Boltzmann equation in r2SCAN+rVV10 predicts that AuRa2P in Fm-3m (temperature: 300) has a κl,avg (300 K, phonon BTE, r2SCAN) of 1.40 W/m-K, a minimum over directions of the lattice thermal conductivity κl at 300 K from r2SCAN Boltzmann transport of 1.40 W/m-K, a κL,max/κL,min at 300 K (r2SCAN, BTE) of 1.00, a ⟨Γ/ω⟩ (phonon BTE, r2SCAN, 300 K) of 2.53 % and a fractional contribution of intermode tunnelling to κph at T = 300 K from the phonon Boltzmann equation in r2SCAN of 5.19 %.
Boltzmann equation in r2SCAN+rVV10 gives Al2MgSiP4 in Pmn2_1 (temperature: 300, grain: 20) a κl,avg (300 K, phonon BTE, r2SCAN) of 34.42 W/m-K, a minimum over directions of the lattice thermal conductivity κl at 300 K from r2SCAN Boltzmann transport of 34.01 W/m-K, a κL,max/κL,min at 300 K (r2SCAN, BTE) of 1.02, a ⟨Γ/ω⟩ (phonon BTE, r2SCAN, 300 K) of 0.46 %, a fractional contribution of intermode tunnelling to κph at T = 300 K from the phonon Boltzmann equation in r2SCAN of 0.50 % and an average lattice thermal conductivity at 300 K for a grain size of 20 nm (r2SCAN+rVV10) of 6 W/m-K.
Boltzmann equation in r2SCAN predicts that Li3LaBi2Te2O12 in I41/acd (temperature: 300) has a κl,avg (300 K, phonon BTE, r2SCAN) of 0.96 W/m-K, a minimum over directions of the lattice thermal conductivity κl at 300 K from r2SCAN Boltzmann transport of 0.93 W/m-K, a κL,max/κL,min at 300 K (r2SCAN, BTE) of 1.10, a mean fractional phonon linewidth ⟨Γ/ω⟩ at T = 300 K from r²SCAN of 7.9 % and a wave-like tunneling fraction of the lattice thermal conductivity at 300 K calculated with r2SCAN of 73 %.
Boltzmann equation in r2SCAN predicts that Zn3CoS4 in I-42m (temperature: 300) (remark: without scattering by spins) has a κl,avg (300 K, phonon BTE, r2SCAN) of 35.82 W/m-K, a lattice thermal conductivity along the least conductive direction at 300 K (r2SCAN) of 35.0 W/m-K and a κL,max/κL,min at 300 K (r2SCAN, BTE) of 1.04.
Boltzmann equation in r2SCAN gives AlLaTeO6 in P-6c2 (temperature: 300) a κl,avg (300 K, phonon BTE, r2SCAN) of 11.59 W/m-K, a minimum over directions of the lattice thermal conductivity κl at 300 K from r2SCAN Boltzmann transport of 11.33 W/m-K, a κL,max/κL,min at 300 K (r2SCAN, BTE) of 1.03, a ⟨Γ/ω⟩ (phonon BTE, r2SCAN, 300 K) of 0.91 % and a fractional contribution of intermode tunnelling to κph at T = 300 K from the phonon Boltzmann equation in r2SCAN of 1.89 %.
Boltzmann equation in r2SCAN gives CsHgAlTe3 in P21/c (temperature: 300) a κl,avg (300 K, phonon BTE, r2SCAN) of 0.22 W/m-K, a minimum over directions of the lattice thermal conductivity κl at 300 K from r2SCAN Boltzmann transport of 0.14 W/m-K, a κL,max/κL,min at 300 K (r2SCAN, BTE) of 2.51, a mean fractional phonon linewidth ⟨Γ/ω⟩ at T = 300 K from r²SCAN of 4.6 % and a wave-like tunneling fraction of the lattice thermal conductivity at 300 K calculated with r2SCAN of 32 %.
Boltzmann equation in r2SCAN predicts that Bi2SrO6 in P-31m (temperature: 300, grain: 50) has a κl,avg (300 K, phonon BTE, r2SCAN) of 5.77 W/m-K, a minimum over directions of the lattice thermal conductivity κl at 300 K from r2SCAN Boltzmann transport of 3.61 W/m-K, a κL,max/κL,min at 300 K (r2SCAN, BTE) of 1.90, a ⟨Γ/ω⟩ (phonon BTE, r2SCAN, 300 K) of 1.34 %, a fractional contribution of intermode tunnelling to κph at T = 300 K from the phonon Boltzmann equation in r2SCAN of 2.58 % and a r²SCAN κl,avg at T = 300 K and grain size d = 50 nm of 3.2 W/m-K.
Boltzmann equation in r2SCAN gives Rb4Pt3S5 in P63/mcm (temperature: 300) a κl,avg (300 K, phonon BTE, r2SCAN) of 0.72 W/m-K, a minimum over directions of the lattice thermal conductivity κl at 300 K from r2SCAN Boltzmann transport of 0.46 W/m-K, a κL,max/κL,min at 300 K (r2SCAN, BTE) of 1.83, a mean fractional phonon linewidth ⟨Γ/ω⟩ at T = 300 K from r²SCAN of 2.4 % and a wave-like tunneling fraction of the lattice thermal conductivity at 300 K calculated with r2SCAN of 18 %.
Boltzmann equation in r2SCAN gives Cu2AgSnP7 in P21/m (temperature: 300) a κl,avg (300 K, phonon BTE, r2SCAN) of 2.85 W/m-K, a minimum over directions of the lattice thermal conductivity κl at 300 K from r2SCAN Boltzmann transport of 2.51 W/m-K, a κL,max/κL,min at 300 K (r2SCAN, BTE) of 1.39, a ⟨Γ/ω⟩ (phonon BTE, r2SCAN, 300 K) of 1.36 % and a fractional contribution of intermode tunnelling to κph at T = 300 K from the phonon Boltzmann equation in r2SCAN of 5.15 %.
Boltzmann equation in r2SCAN+rVV10 predicts that TmOI (thulium oxyiodide) in P4/nmm (temperature: 300) has a κl,avg (300 K, phonon BTE, r2SCAN) of 6.01 W/m-K, a minimum over directions of the lattice thermal conductivity κl at 300 K from r2SCAN Boltzmann transport of 0.65 W/m-K, a κL,max/κL,min at 300 K (r2SCAN, BTE) of 13.29, a ⟨Γ/ω⟩ (phonon BTE, r2SCAN, 300 K) of 1.70 % and a fractional contribution of intermode tunnelling to κph at T = 300 K from the phonon Boltzmann equation in r2SCAN of 2.00 %.
When AlN (P63mc) is measured, the thermal conductivity is 180 W/(m K) (ceramic, sintered). Boltzmann equation in r2SCAN predicts that wurtzite aluminum nitride (temperature: 300, grain: 20) has a κl,avg (300 K, phonon BTE, r2SCAN) of 336.83 W/m-K, a minimum over directions of the lattice thermal conductivity κl at 300 K from r2SCAN Boltzmann transport of 311.67 W/m-K, a κL,max/κL,min at 300 K (r2SCAN, BTE) of 1.12, a ⟨Γ/ω⟩ (phonon BTE, r2SCAN, 300 K) of 0.20 %, a fractional contribution of intermode tunnelling to κph at T = 300 K from the phonon Boltzmann equation in r2SCAN of 0.00 % and a r²SCAN κl,avg at T = 300 K and grain size d = 20 nm of 36.4 W/m-K.
Boltzmann equation in r2SCAN+rVV10 gives Ga2Te5 (digallium pentatelluride) in I4/m (temperature: 300) a κl,avg (300 K, phonon BTE, r2SCAN) of 3.10 W/m-K, a minimum over directions of the lattice thermal conductivity κl at 300 K from r2SCAN Boltzmann transport of 2.54 W/m-K, a κL,max/κL,min at 300 K (r2SCAN, BTE) of 1.67, a ⟨Γ/ω⟩ (phonon BTE, r2SCAN, 300 K) of 1.17 % and a fractional contribution of intermode tunnelling to κph at T = 300 K from the phonon Boltzmann equation in r2SCAN of 1.55 %.
Boltzmann equation in r2SCAN predicts that RaPbDyTaO6 in P21/c (temperature: 300) has a κl,avg (300 K, phonon BTE, r2SCAN) of 1.33 W/m-K, a minimum over directions of the lattice thermal conductivity κl at 300 K from r2SCAN Boltzmann transport of 1.15 W/m-K, a κL,max/κL,min at 300 K (r2SCAN, BTE) of 1.34, a mean fractional phonon linewidth ⟨Γ/ω⟩ at T = 300 K from r²SCAN of 5.4 % and a wave-like tunneling fraction of the lattice thermal conductivity at 300 K calculated with r2SCAN of 41 %.
Boltzmann equation in r2SCAN predicts that Ga4Ge3O12 in C2/m (temperature: 300) has a κl,avg (300 K, phonon BTE, r2SCAN) of 16.11 W/m-K, a lattice thermal conductivity along the least conductive direction at 300 K (r2SCAN) of 9.90 W/m-K, a κL,max/κL,min at 300 K (r2SCAN, BTE) of 2.60, a ⟨Γ/ω⟩ (phonon BTE, r2SCAN, 300 K) of 1.20 % and a fractional contribution of intermode tunnelling to κph at T = 300 K from the phonon Boltzmann equation in r2SCAN of 3.08 %.
Boltzmann equation in r2SCAN gives Ge2SiO6 in P4_2/mnm (temperature: 300) a κl,avg (300 K, phonon BTE, r2SCAN) of 36.35 W/m-K, a lattice thermal conductivity along the least conductive direction at 300 K (r2SCAN) of 33.3 W/m-K, a κL,max/κL,min at 300 K (r2SCAN, BTE) of 1.27, a ⟨Γ/ω⟩ (phonon BTE, r2SCAN, 300 K) of 0.74 % and a fractional contribution of intermode tunnelling to κph at T = 300 K from the phonon Boltzmann equation in r2SCAN of 1.36 %.
Boltzmann equation in r2SCAN+rVV10 predicts that PtNiS2Br2 in P-3m1 (temperature: 300) (remark: without scattering by spins) has a κl,avg (300 K, phonon BTE, r2SCAN) of 26.55 W/m-K, a minimum over directions of the lattice thermal conductivity κl at 300 K from r2SCAN Boltzmann transport of 0.85 W/m-K and a ratio of the largest to the smallest principal lattice thermal conductivity at 300 K in r2SCAN with van der Waals interactions of 46.5.
Boltzmann equation in r2SCAN predicts that Ga2AuCuTe4 in Pc (temperature: 300) has a κl,avg (300 K, phonon BTE, r2SCAN) of 1.19 W/m-K, a minimum over directions of the lattice thermal conductivity κl at 300 K from r2SCAN Boltzmann transport of 1.06 W/m-K, a κL,max/κL,min at 300 K (r2SCAN, BTE) of 1.27, a ⟨Γ/ω⟩ (phonon BTE, r2SCAN, 300 K) of 3.91 % and a fractional contribution of intermode tunnelling to κph at T = 300 K from the phonon Boltzmann equation in r2SCAN of 9.45 %.
Boltzmann equation in r2SCAN gives Be2AlCN in R3m (temperature: 300) a κl,avg (300 K, phonon BTE, r2SCAN) of 50.10 W/m-K, a lattice thermal conductivity along the least conductive direction at 300 K (r2SCAN) of 46.0 W/m-K, a κL,max/κL,min at 300 K (r2SCAN, BTE) of 1.13, a ⟨Γ/ω⟩ (phonon BTE, r2SCAN, 300 K) of 0.64 % and a fractional contribution of intermode tunnelling to κph at T = 300 K from the phonon Boltzmann equation in r2SCAN of 0.38 %.
Boltzmann equation in r2SCAN predicts that AlZnCs2As2Br in I-4m2 (temperature: 300) has a κl,avg (300 K, phonon BTE, r2SCAN) of 1.49 W/m-K, a minimum over directions of the lattice thermal conductivity κl at 300 K from r2SCAN Boltzmann transport of 0.66 W/m-K, a κL,max/κL,min at 300 K (r2SCAN, BTE) of 2.91, a mean fractional phonon linewidth ⟨Γ/ω⟩ at T = 300 K from r²SCAN of 2.5 % and a fractional contribution of intermode tunnelling to κph at T = 300 K from the phonon Boltzmann equation in r2SCAN of 6.76 %.
Boltzmann equation in r2SCAN gives Al2BeSiN4 in I-4 (temperature: 300, grain: 20) a κl,avg (300 K, phonon BTE, r2SCAN) of 131.27 W/m-K, a minimum over directions of the lattice thermal conductivity κl at 300 K from r2SCAN Boltzmann transport of 123.32 W/m-K, a κL,max/κL,min at 300 K (r2SCAN, BTE) of 1.10, a ⟨Γ/ω⟩ (phonon BTE, r2SCAN, 300 K) of 0.20 %, a fractional contribution of intermode tunnelling to κph at T = 300 K from the phonon Boltzmann equation in r2SCAN of 0.00 % and a r²SCAN κl,avg at T = 300 K and grain size d = 20 nm of 20.4 W/m-K.